## Y6SbTe3S2 [C2/m]
r2SCAN+rVV10 results
bare Drude plasma energy: 3.06 eV
smallest principal Drude plasma energy ħω_p: 2.02 eV
lowest bulk plasmon energy: 16.32 eV
Q_LSP (−ε′/ε″) at 633 nm: 0.03
absorptance averaged over the solar spectrum in the opaque limit: 54 %
luminous transmittance of a 10 nm thick film: 56 %

## ZrNbAlC [P-6m2]
r²SCAN results
remark: metallic, and in good metals electrons carry most of the heat
Wiedemann–Franz estimate of κ_e at room temperature: 18 W m-1 K-1
K/G: 1.50
speed of longitudinal sound waves: 7.16 km/s
shear wave velocity: 4.26 km/s
average acoustic velocity: 4.71 km/s
T_Debye: 559 K
κ_min: 1.4 W m-1 K-1

## Y4BTe3 [Cmmm]
r2SCAN+rVV10 results
yttrium 4d density of states at the Fermi energy per eV per yttrium atom: 0.47
boron 2p density of states at the Fermi energy per eV per boron atom: 0.15
tellurium 5s density of states at the Fermi energy per eV per tellurium atom: 0.002
tellurium 5p density of states at the Fermi energy per eV per tellurium atom: 0.060

## La6Rh4Pd [I-42m]
r²SCAN results
optical dielectric constant (real part, 633 nm): 2.1
imaginary permittivity ε″ at 633 nm: 21

## CrPd2Au6 [C2/m]
r²SCAN results
first-neighbor distance r(Cr–Au): 2.80 Å
first-neighbor distance r(Pd–Au): 2.81 Å
Au–Au nearest-neighbor distance: 2.83 Å

## Ta3VSe8 [R-3m]
r2SCAN+rVV10 results
maximum spin moment within an atomic sphere: 1.87 μB

## Rb2PbCdF6 [Fm-3m]
r²SCAN results
cadmium 4d occupation number per atom: 9.9
VBM-referenced center of mass of the occupied Cd 4d partial DOS: -6.21 eV
fluorine 2p occupation number per atom: 5.7
VBM-referenced center of mass of the occupied F 2p partial DOS: -3.17 eV

## Ba2SrRhO6 [C2/m]
r²SCAN results
electron band mass: 1.30 m₀

## PdCuAs [I4mm]
r²SCAN results
optical dielectric constant (real part, 633 nm): -0.78
imaginary permittivity ε″ at 633 nm: 18

## LaMg3As3 [P63/mmc]
r2SCAN+rVV10 results
lanthanum 5d occupation number per atom: 2.0
lanthanum 4f occupation number per atom: 0.2
VBM-referenced center of mass of the occupied La 4f partial DOS: -1.15 eV
arsenic 4s occupation number per atom: 1.7
VBM-referenced center of mass of the occupied As 4s partial DOS: -9.84 eV
arsenic 4p occupation number per atom: 4.7

## AcH2 [Fm-3m]
r²SCAN results
remark: metallic, and in good metals electrons carry most of the heat
Wiedemann–Franz estimate of κ_e at room temperature: 37 W m-1 K-1
K/G: 1.72
speed of longitudinal sound waves: 3.70 km/s
shear wave velocity: 2.12 km/s
average acoustic velocity: 2.35 km/s
T_Debye: 271 K
κ_min: 0.66 W m-1 K-1

## RbKAgCl3 [P21/m]
r2SCAN+rVV10 results
ΔH_f: -1.7 eV per atom

## GaZrSbO6 [P42nm]
r²SCAN results
gallium 4s occupation number per atom: 0.5
VBM-referenced center of mass of the occupied Ga 4s partial DOS: -6.12 eV
gallium 4p occupation number per atom: 0.7
VBM-referenced center of mass of the occupied Ga 4p partial DOS: -4.01 eV
zirconium 4d occupation number per atom: 1.7
VBM-referenced center of mass of the occupied Zr 4d partial DOS: -3.47 eV

## Hf2CrPt9 [P4/mmm]
r²SCAN results
logarithmic volume derivative of the magnetic moment: 0.54
bulk modulus −V(∂P/∂V): 241 GPa

## BAsO3 [P-1]
r2SCAN+rVV10 results
stiffness matrix element C24: 1.3 GPa
stiffness matrix element C25: -0.9 GPa
stiffness matrix element C26: -4.9 GPa
stiffness matrix element C34: -0.8 GPa
stiffness matrix element C35: -1.7 GPa
stiffness matrix element C36: 3.3 GPa

## As3Se2 [R-3m]
r2SCAN+rVV10 results
stiffness matrix element C11: 116 GPa
stiffness matrix element C12: 45.3 GPa
stiffness matrix element C13: 29.2 GPa
stiffness matrix element C33: 31.1 GPa
stiffness matrix element C44: 9.0 GPa
stiffness matrix element C14: -5.1 GPa

## Ca4ScZn5 [P4/mmm]
r²SCAN results
ε_2^inter(0.5 eV): 70
ε_2^inter(0.75 eV): 27
ε_2^inter(1 eV): 14
ε_2^inter(1.25 eV): 11
ε_2^inter(1.5 eV): 9.0
ε_2^inter(2 eV): 7.9

## Pt3In [I4/mmm]
r²SCAN results
avg. Bader charge (Pt): -0.38 e
avg. Bader charge (In): 1.13 e

## MgPtGa2 [Cmcm]
r²SCAN results
ε_2^inter(0.5 eV): 65
ε_2^inter(0.75 eV): 34
ε_2^inter(1 eV): 26
ε_2^inter(1.25 eV): 26
ε_2^inter(1.5 eV): 23
ε_2^inter(2 eV): 13

## Y2HfIr4Ge3 [P-4m2]
r²SCAN results
mean atomic volume: 18 A^3/atom

## AgHgF3 [R3c]
r²SCAN results
principal EFG component V_zz at the Ag site: 11.7 ×10²¹ V/m²
electric field gradient asymmetry η at the silver nucleus: 0.00
principal EFG component V_zz at the F site: 6.06 ×10²¹ V/m²
electric field gradient asymmetry η at the fluorine nucleus: 0.78

## CaSn2O3 [Pnma]
r2SCAN+rVV10 results
stiffness matrix element C44: 6.7 GPa
stiffness matrix element C55: 33.2 GPa
stiffness matrix element C66: 13.3 GPa

## Pd7SnSi2 [I4/mmm]
r²SCAN results
first-neighbor distance r(Pd–Si): 2.42 Å
first-neighbor distance r(Pd–Sn): 2.81 Å

## Nb2VAuN [P4/mmm]
r²SCAN results
niobium 4d density of states at the Fermi energy per eV per niobium atom: 1.28
vanadium 3d density of states at the Fermi energy per eV per vanadium atom: 0.93
gold 5d density of states at the Fermi energy per eV per gold atom: 0.21
nitrogen 2p density of states at the Fermi energy per eV per nitrogen atom: 0.17